First-principles data

| formula | space group | theory | remark | total magnetic moment per atom [Bohr magnetons per atom] |
|---|---|---|---|---|
| ZrMoO5 | P-1 | r2SCAN+rVV10 | - | 0.00 |
| Tm2GeTe4 | P4_122 | r2SCAN+rVV10 | 4f moments left out | 0.00 |
| ScTi2Mn | C2/m | r2SCAN meta-GGA | - | 0.00 |
| Mn7Os2Ir2Ga | I-4m2 | SCAN | - | 0.23 |
| Ca2CuIn | Amm2 | r2SCAN meta-GGA | - | 0.00 |
| BiSb2S5 | C2/m | HSE06+D3 | - | 0.00 |
| Ni4Pd13Sn3 | P4/mmm | GGA-PBEsol | the magnetic order is undecided | 0.19 |
| MgSi5 | P21/m | r2SCAN meta-GGA | - | 0.00 |
| ZnGeSiO5 | Pnnm | r2SCAN meta-GGA | - | 0.00 |
| AlMo2N5 | P3m1 | r2SCAN meta-GGA | - | 0.00 |
| Sr2Al2O5 | P21/c | r2SCAN meta-GGA | - | 0.00 |
| Li2Si2O5 | Ccc2 | r2SCAN meta-GGA | - | 0.00 |
| Ti6VMn6Fe2Ga2Si | C2/m | r2SCAN meta-GGA | - | 0.03 |
| Ga2Sb2S | R-3m | rev-vdW-DF2 | - | 0.00 |
| Mg3B2N4 | Ibam | r2SCAN meta-GGA | - | 0.00 |
| α-quartz GeO2 | P3121 | r2SCAN meta-GGA | - | 0.00 |
| MgThN2 | Pnma | r2SCAN meta-GGA | - | 0.00 |
| CuHg3AlO5 | P-1 | r2SCAN+rVV10 | - | 0.00 |
| Cd33Br64 | R-3 | r2SCAN+rVV10 | - | 0.00 |
| SrFeAlGe2 | P3m1 | r2SCAN meta-GGA | - | 0.00 |
| LiMnSe2 | Pnnm | r2SCAN meta-GGA | - | 1.00 |
| FeO3 | Pm-3m | r2SCAN meta-GGA | - | 1.12 |
| RaTe3 | P-421m | r2SCAN+rVV10 | - | 0.00 |
| MnMoF5 | C2/c | r2SCAN+U | the magnetic order is undecided | 0.29 |